Calculated properties

In5P2Bi2Sb (C2) was studied in MACE-MPA-0 (machine-learned potential), where its G_VRH equals 15.50 GPa, its polycrystalline Young's modulus (Hill) equals 41.53 GPa, its Voigt-Reuss-Hill Poisson ratio ν_VRH equals 0.340, its longitudinal sound speed in the polycrystalline material equals 3.290 km s⁻¹, its S-wave velocity of the polycrystalline material equals 1.620 km s⁻¹ and its θD from the mean sound velocity equals 168.7 K.
Nb5Mn3 (P4/mmm, no. 123) was studied in PET-OMat-S (machine-learned potential), where its G_VRH equals 68.15 GPa, its polycrystalline Young's modulus (Hill) equals 182.5 GPa, its stiffness matrix element C11 equals 314.9 GPa, its stiffness matrix element C12 equals 114.7 GPa, its stiffness matrix element C13 equals 138.3 GPa and its stiffness matrix element C33 equals 289.1 GPa.
Co3CuNi2 (P3m1) was studied in MACE-MPA-0 (machine-learned potential), where its G_VRH equals 95.07 GPa, its polycrystalline Young's modulus (Hill) equals 245.7 GPa, its stiffness matrix element C11 equals 353.8 GPa, its stiffness matrix element C12 equals 139.9 GPa, its stiffness matrix element C13 equals 103.7 GPa and its stiffness matrix element C33 equals 371.9 GPa.
Sr3Ag2Zn2P4 (P-3m1, no. 164) was studied in PET-OMat-S (machine-learned potential), where its G_VRH equals 35.08 GPa, its polycrystalline Young's modulus (Hill) equals 87.50 GPa, its stiffness matrix element C11 equals 119.8 GPa, its stiffness matrix element C12 equals 41.49 GPa, its stiffness matrix element C13 equals 28.95 GPa and its stiffness matrix element C33 equals 89.15 GPa.
Mn2Fe3Ni2 (I4mm, no. 107) was studied in MEAM (force field), where its G_VRH equals 52.97 GPa, its polycrystalline Young's modulus (Hill) equals 143.5 GPa, its stiffness matrix element C11 equals 268.1 GPa, its stiffness matrix element C12 equals 87.08 GPa, its stiffness matrix element C13 equals 139.1 GPa and its stiffness matrix element C33 equals 210.3 GPa.
Within PET-OMat-S (machine-learned potential), Ni2RuTaO6 (R3, no. 146) is found to have a G_VRH of 80.00 GPa, a polycrystalline Young's modulus (Hill) of 210.6 GPa, a stiffness matrix element C11 of 290.5 GPa, a stiffness matrix element C12 of 136.9 GPa, a stiffness matrix element C13 of 151.3 GPa and a stiffness matrix element C33 of 260.0 GPa.
Ba2RuHgN (P4/mmm, no. 123) was studied in SevenNet-0 (machine-learned potential), where its G_VRH equals 17.50 GPa, its polycrystalline Young's modulus (Hill) equals 46.66 GPa, its stiffness matrix element C11 equals 61.19 GPa, its stiffness matrix element C12 equals 20.08 GPa, its stiffness matrix element C13 equals 29.51 GPa and its stiffness matrix element C33 equals 198.4 GPa.
Within SevenNet-0 (machine-learned potential), Cu2AlBS4 (P1) is found to have a G_VRH of 32.28 GPa, a polycrystalline Young's modulus (Hill) of 86.66 GPa, a highest phonon frequency at q = 0 for the cell used in the calculation of 677.7 1/cm, an energy difference ΔE with respect to the I-4 ordered configuration of 41.56 meV atom⁻¹, a Voigt-Reuss-Hill Poisson ratio ν_VRH of 0.342 and a longitudinal sound speed in the polycrystalline material of 6.027 km s⁻¹.
ZnInGaSe2Te2 (C2, no. 5) was studied in PET-OMat-S (machine-learned potential), where its G_VRH equals 17.33 GPa, its polycrystalline Young's modulus (Hill) equals 43.38 GPa, its Voigt-Reuss-Hill Poisson ratio ν_VRH equals 0.252, its longitudinal sound speed in the polycrystalline material equals 3.175 km s⁻¹, its S-wave velocity of the polycrystalline material equals 1.829 km s⁻¹ and its θD from the mean sound velocity equals 193.8 K.
Within SevenNet-l3i5+D3(BJ) (machine-learned potential), Xe (Fm-3m) is found to have a G_VRH of 0.95 GPa, a polycrystalline Young's modulus (Hill) of 2.71 GPa, a stiffness matrix element C11 of 7.28 GPa, a stiffness matrix element C12 of 6.30 GPa, a stiffness matrix element C44 of 1.46 GPa and a Voigt-Reuss-Hill Poisson ratio ν_VRH of 0.432.
PtCoNi14 (Amm2) was studied in MACE-MPA-0 (machine-learned potential), where its G_VRH equals 93.18 GPa, its polycrystalline Young's modulus (Hill) equals 244.2 GPa, its Voigt-Reuss-Hill Poisson ratio ν_VRH equals 0.310, its longitudinal sound speed in the polycrystalline material equals 5.847 km s⁻¹, its S-wave velocity of the polycrystalline material equals 3.068 km s⁻¹ and its θD from the mean sound velocity equals 455.5 K.
Nb2Fe3Sn2 (R3m, no. 160) was studied in PET-OMat-S (machine-learned potential), where its G_VRH equals 71.79 GPa, its polycrystalline Young's modulus (Hill) equals 188.5 GPa, its stiffness matrix element C11 equals 261.8 GPa, its stiffness matrix element C12 equals 128.0 GPa, its stiffness matrix element C13 equals 120.0 GPa and its stiffness matrix element C33 equals 252.7 GPa.